Calculated properties

Formula, Case, Theory, Remark, Result
Si(111) with each topmost Si atom capped by a single OH group, "band of the O-H stretch of OH bonded to Si (9 modes per cell), cell area 1.2 nm²", DFT-PBEsol, "not checked against measurements; an idealized termination; rough, from few k-points", "absolute IR intensity A per cell (E ∥ surface, both directions summed) 560 km/mol"
"SiO2 (amorphous, surface OH: 4.1 nm⁻²)", "band of the skeletal bend at N bonded to two C and Hf (mixed with the skeletal bend at Hf bonded to five C, two N and O; one mode per cell) at the reacting site before the step O-H* + O-Hf(C5H5)(NMe2)2* → (O)2Hf(C5H5)(NMe2)* + HNMe2 (earlier: HfCp(NMe2)3 binds at O-H and loses NMe2 as HNMe2), cell area 1.5 nm²", DFT-PBEsol, "not checked against measurements; one small patch, and a learned potential made the glass; less sure, as it couples to atoms that were held", "infrared intensity I_⊥ (per cell, field perpendicular to the surface plane) 4.1 km/mol"